Calculated properties

[DFT-r2SCAN] amorphous InGaZnO4 of low density (5.53 g/cm³), O atom (bonded to 1 In and 3 Zn; 2.90 Å from the defect) at interstitial H (charge -1; as H on metal; nearest metals In at 2.0 Å, In at 2.0 Å, Zn at 2.4 Å, Zn at 2.9 Å and In at 3.1 Å) (remark: such values missed their lab check; a learned potential made the glass; usually not the lowest form at this charge): ¹⁷O quadrupole coupling constant (C_Q) = 2.68 MHz, quadrupolar asymmetry = 0.75